First-principles data

According to OFR2, MnSiO3 (R-3) (+1.6% biaxial strain in the (0001) plane, other dimensions held) has a calculated VBM–CBM gap of 2.76 eV. According to DFT-PBEsol, Sn2Si7C (R3m) (+1.5% biaxial strain in the (0001) plane) has a lowest optical phonon frequency at Γ (imaginary shown as negative) of 48.09 cm⁻¹. At the DFT-HSE06 level, tetragonal Ga2MgGe (P4/mmm) shows a bulk modulus B of 58 GPa. At the DFT-HSE06 level, YScCu2O2Te2 (P4mm) shows a calculated lowest direct bandgap of 2.041 eV. According to vdW-DF-cx, hexagonal AgKF2 (P6_3/mmc) ((11-20) plane strained biaxially by +3%) has a calculated lowest direct bandgap of 2.063 eV. According to HISS, CdZn6S7 (R3m) has a V/N of 20.3 A^3/atom. At the DFT-HSE06 level, Ti3S (R-3c) shows a lowest optical phonon frequency at Γ (imaginary shown as negative) of -38.78 cm⁻¹. According to DFT-PBEsol, orthorhombic AuSb2 (Pnnm) has a lowest optical phonon frequency at Γ (imaginary shown as negative) of 41.75 cm⁻¹.